gaseous TiCl(NH2) (name: amidochlorotitanium) was studied in ωB97M-V without VV10//ωB97X-D3(BJ) (remark: not checked against measurements), where its mean static electronic polarisability equals 11.0 Å³.
Within harmonic transition-state theory on optB88-vdW//rev-vdW-DF2, the reaction TiCpCl* → TiCl* + (Cp)* on Si-terminated TiSi(210) (axes b < c < a) (remark: the same calculation in rev-vdW-DF2 missed its lab check on barriers; DFT didn't follow the whole path) is found to have a log10 kf(200 °C) in s⁻¹ of -3.7, a log10 kf(300 °C) in s⁻¹ of -0.7, a log10 kf(400 °C) in s⁻¹ of 1.4 and a log₁₀(k_−1/s⁻¹), reverse step, per site with θ = 1 for each reacting adsorbate, T = 300 °C of 11.1.
Mg substituting for Al paired with O substituting for N at the 180° domain wall on (21-30) in wurtzite AlN (IDB* inversion domain boundary, kinks every 2½ unit cells, wall step by motion of these kinks, defect charge 0, positions (0.333, 0.667, 0) and (0.333, 0.667, -0.5) in units of the nonpolar parent's lattice vectors, 1 defect per 82 Å² of wall) was studied in r²SCAN on r²SCAN+rVV10 geometries (remark: not checked against measurements), where its E_bind (defect–wall, positive when attractive) equals 0.077 eV and its magnitude of the defect energy difference between the two domains equals 0.510 eV.
Within r²SCAN+rVV10, C2H4 at the CH3-terminated Si(111) surface, one CH3 per topmost Si (molecular adsorption, coverage 0.87 nm⁻²) (remark: at best metastable, as a reacted form is lower in r2SCAN+rVV10) is found to have a shortest nonbonded C···H distance between adsorbate C and surface H of 2.87 Å, a largest change in C-H bond length on adsorption of 0.001 Å and a largest change in C-C bond length on adsorption of 0.000 Å.
gaseous MoHCl2⁺ (triplet, cation of: dichlorohydridomolybdenum) was studied in ωB97M-V//ωB97X-D3(BJ) (remark: the singlet is spin-contaminated, so the true gap is probably about twice this), where its singlet–triplet splitting ΔEST (singlet minus triplet, no ZPE) equals 0.29 eV.
Within RPBE//rev-vdW-DF2, the reaction Rh(acac)(CO)2* + O* → Rh(acac)(CO)* + CO2* on Rh(111) precovered with 5.1 O per nm² (1.57 nm² cell, acac: acetylacetonate) (remark: the barrier may be too low, as DFT didn't follow the whole path; DFT didn't follow the whole path) is found to have an Ea relative to separately adsorbed reactants of 1.51 eV.
the gas-phase dissociative electron attachment e⁻ + TeMeCl → TeCl⁻ + CH3 was studied in ωB97M-V//ωB97X-D3(BJ) (remark: not checked against measurements), where its thermochemical threshold Eth(0 K) equals -0.09 eV.
Within r²SCAN+rVV10 on rescaled rev-vdW-DF2 geometries, O in place of one Si atom 0.5 Å below the Si/Ti-terminated C54-TiSi2(131) surface (axes a < b < c, O relaxes off the site) (remark: the same calculation in rev-vdW-DF2 missed its lab check on pure metals) is found to have an O_Si defect formation energy with chemical potentials from gas-phase H2O minus H2 for O and the elemental solid for Si of -0.28 eV and a segregation energy ΔE_seg referenced to a like site 4.6 Å beneath the surface (negative values favour this site) of -2.01 eV.
An O atom (bonded to 4 Zn; 2.96 Å from the defect) at interstitial H (charge -1; as a hydroxyl; nearest metals Zn at 2.4 Å, Zn at 2.4 Å, Zn at 2.6 Å, Zn at 2.8 Å and Zn at 2.9 Å) in amorphous indium-zinc oxide (1:5 In:Zn) was studied in LAK on r²SCAN geometries (remark: such values missed their lab check; a learned potential made the glass; it may ionize in a larger cell; metals trap two of the electrons, and in HSE06 such forms are almost never as stable as charge +1; includes a lasting rearrangement of the glass; the sign means little, as η is near 1), where its ¹⁷O QCC (C_Q) equals 1.53 MHz.
An O atom (neighbours Zn at 1.92 Å (which has 4 O), Zn at 1.96 Å (4 O), Zn at 1.97 Å (4 O), Zn at 2.03 Å (4 O)) in amorphous phase of In-Ga-Zn-O with 1:1:4 cation stoichiometry (sample 4, generated by quenching, no defect introduced) was studied in LAK ΔSCF on r²SCAN geometries (remark: not checked against measurements; a learned potential made the glass), where its core-electron binding energy shift ΔCEBE of O 1s from the O mean in the defect-free film equals -0.37 eV.
Within r²SCAN+rVV10, one H atom on free-standing monolayer h-BN with a four-atom hole (one N and its three neighbours) whose 6 rim atoms are replaced by O (remark: barely checked against measurements) is found to have an energy required to remove the atom from its most stable site to the free-atom state of 0.08 eV, an energy relative to ½ H2 (at its deepest site) of 2.25 eV and an energy relative to an adatom on the pristine sheet (at its deepest site) of -0.01 eV.
Within PBE0-D3(BJ), gaseous YCp2I is found to have a dipole moment of 4.27 D, a HOMO energy, E_HOMO of -6.40 eV, a computed ε_LUMO − ε_HOMO of 4.64 eV, a zero-point vibrational correction of 442.2 kJ mol⁻¹, a S°(298 K) of 473 J/(mol K) and a harmonic IR peak position of the most intense band of 804 1/cm.
Within r²SCAN-D4//ωB97X-D3(BJ), the gas-phase dissociation tBu-amd → (CH3)3CNCNC(CH3)3 + CH3 (parent molecule: the neutral radical of the N,N'-di-tert-butylacetamidinato ligand) (remark: not checked against measurements) is found to have an energy required to break the bond at T = 0 K of 0.50 eV.
the reaction Cu(CH3CH(CH2)NC(CH3)NCH(CH3)CH3)* → Cu* + CH3CH(CH2)NC(CH3)NCH(CH3)CH3* on Al-terminated θ-CuAl2(001) was studied in harmonic transition-state theory on RPBE//rev-vdW-DF2 (remark: the saddle has no imaginary mode on a rigid slab; the surface itself rearranges), where its log10 kf(200 °C) in s⁻¹ equals 4.5, its log10 kf(300 °C) in s⁻¹ equals 5.9 and its log10 kf(400 °C) in s⁻¹ equals 6.8.
Within HSE06 (partly with r²SCAN force constants) + T-matrix and Boltzmann transport, a nitrogen interstitial defect in zinc-blende boron monophosphide in F-43m (N_defect = 1e20 cm^-3, charge state +1, free-carrier scattering omitted) (remark: the same calculation in r2SCAN missed its lab check on dopants that give free carriers; from a small supercell, whose images affect the defect strongly) is found to have a κph at 300 K for a 20 nm phonon-boundary scattering length of 27.3 W/m·K, a κph at 300 K for a 100 nm phonon-boundary scattering length of 60.2 W/m·K and a κph at 300 K for a 1000 nm phonon-boundary scattering length of 106 W/m·K.
Within HSE06, an As dangling bond (backed by one As, one Ga and one In) with added F near the interface of Al2O3 on As-terminated In0.5Ga0.5As(001) (depth 1.3 Å in In0.5Ga0.5As from interface 2, between its lower As-terminated (001) face and Al2O3) (remark: one site in one model; shallow levels aren't counted; a lower structure may be missing; the passivant doesn't stay bonded at the defect; the defect moves or rebonds away from this site) is found to have a stable charge state q at EF = EV (In0.5Ga0.5As) of -1 e and a stable charge state at the CBM of In0.5Ga0.5As of -2 e.